Calculations on Mg4TiN4 in P-43m (on the lattice of Mg4ZrN4) with GGA-PBE yield a calculated band gap of 2.10 eV.
Calculations on CdInGaSe4 in I-4 (-3% biaxial strain in the (110) plane) with r²SCAN yield a calculated smallest direct gap of 1.536 eV.